First-principles data

HfZrC2 [R-3m]; PBEsol; a-axis lattice constant: 3.281 Å; c: 16.07 Å; calculated density: 9.766 g/cm^3; average nearest-neighbor distance: 2.314 Å; shortest interatomic distance: 2.309 Å